Simulation summary

crystal  space group  case  expt.  functional  remark  result
WSSe  -  sheet  -  PBE0@PBE  -  computed band-gap energy 3.04 eV
BiBr3  P6322  -3% biaxial strain in the (0001) plane  -  PET-OMat-S+D3(BJ) (machine-learned potential)  -  elastic strain energy 6.971 meV atom⁻¹; average in-plane normal stress (+ tensile, − compressive) -1.167 GPa
RuTiBa$_2$O$_6$  No. 123  +1% equibiaxial strain in (100)  -  PBE  doubtful  largest atomic spin magnetic moment 0.463 μ_B
m-HfO$_2$  -  -1% equibiaxial strain in (100)  unstrained HfO2 (monoclinic, P21/c): band gap 5.7 eV  GW (G0W0@PBE)  -  computed band-gap energy 5.50 eV
wurtzite AlN  No. 186  +1.2% strain applied along the [0001] axis  unstrained AlN (P63mc): static permittivity 9.1 (zero frequency)  PBEsol  -  ε(0) 8.7
KLaHf2O6  Amm2  -  -  PBEsol  -  density ρ 7.684 g/cm^3; avg. NN distance r$_{NN}$ 2.176 Å; unit-cell parameter a 8.221 Å; b-axis length 5.746 Å; cell parameter along the c axis 5.773 Å; average Hf-site bond length (6 nearest neighbors) 2.056 Å
ordered GaP$_{0.5}$As$_{0.5}$  No. 156  -  -  PET-OMat-S+D3(BJ) (machine-learned potential)  -  stiffness matrix element C44 34.97 GPa; ν$_{VRH}$ 0.253; estimated Vickers hardness (empirical correlation) 6.496 GPa; longitudinal wave velocity of the polycrystalline aggregate 5.247 km s⁻¹; speed of sound (shear waves, polycrystal) 3.016 km s⁻¹; Θ$_D$ (elastic) 358.4 K
Au2CuInSn4  Pmn21  at 1.5 GPa  -  PBEsol  -  mean atomic volume 22.5 Å3/atom